First-principles data

[GFN1-xTB (tight binding)] ordered Al₀.₅Ga₁.₅O₃ (R3, rhombohedral): atomic volume = 10.3 A^3/atom
[PBEsol] B₄FePt₃ (Pm, monoclinic): net spin moment = 0.09 μB/atom
[MACE-MPA-0 (machine-learned potential)] ordered Ba₀.₅Sr₀.₅ZrO₃ (Amm2, orthorhombic), biaxially strained by +1.5% in the (100) plane: ΔE vs. the undeformed cell = 5.967 meV per atom, mean biaxial stress (tension positive) = 3.993 GPa
[PET-OMAD-S (machine-learned potential)] BaO₆PbSnTi (F-43m, cubic), -1.2% uniaxial strain parallel to [001]: ΔE vs. the undeformed cell = 1.400 meV per atom, uniaxial stress (tension positive) = -2.910 GPa
[PBE+D3(BJ)] ordered In₀.₅Ga₀.₅Se, ultrathin sheet (remark: doubtful): ionisation energy = 6.05 eV
[PET-OMAD-S (machine-learned potential)] GeSi₁₃ (R3, rhombohedral): second-order elastic constant C44 = 44.76 GPa, ν (Hill average) = 0.258, empirical Vickers hardness estimate = 7.520 GPa, aggregate compressional wave velocity VP = 7.709 km s⁻¹, aggregate shear-wave velocity VS = 4.402 km s⁻¹, elastic Debye temperature θD = 534.7 K
[PBEsol] Nb₂Ru₇Ta₅ (P4/mmm, tetragonal): atomic volume = 15.6 A^3/atom
[SevenNet-l3i5 (machine-learned potential)] Li₂O₃Ti (Immm, orthorhombic): energy relative to the ordered C2/c structure = 24.61 meV per atom